Crystal  Case  Theory  Remark  Shortest C_ads–Ga_surf bond distance [Å]  Shortest In_ads–O_surf bond distance [Å]  Largest Δr(In–C) upon adsorption [Å]  Largest Δr(C–C) upon adsorption [Å]  Largest Δr(C–H) upon adsorption [Å]
InCp adsorbed on bare β-Ga2O3(010)  0.73 intact molecules per nm²  r2SCAN+rVV10  partly dissociated, with a bond stretched by over 18%; the surface is metastable, as it has a lower form  2.12  2.20  1.746  0.059  0.015